- HfTi2Te6, neutral Hf vacancy in a sheet, 36-atom cell: r²SCAN work function 5.3 eV
- TaRh₂Ni (space group #139), (100) surface plane, 5.8 Å film: GGA-PBEsol work function 4.6 eV
- AuIn₈Bi₂ (space group #12), (100) surface plane, 8.5 Å film: HSE work function 3.7 eV
- Y2Ni6B (space group Fm-3m), (111) surface, 17.8 Å film: HSE work function 3.8 eV
- Ta₂WMoP₄ (space group #187), (11-20) surface plane, 6.5 Å film: GGA-PBEsol work function 4.4 eV
- MnFe₄Ni (space group #38), (010) surface plane, 5.7 Å film: GGA-PBEsol work function 4.1 eV
- In₂S₃, Cl substitutional on S (Cl_{S}) (site 3 of 3) in a sheet, 1 in 12: HSE (remark: doubtful) work function 4.3 eV
- Ba₈Au₂P (space group #12), (110) surface plane, 15.9 Å film: r2SCAN+D3(BJ)-ATM work function 2.3 eV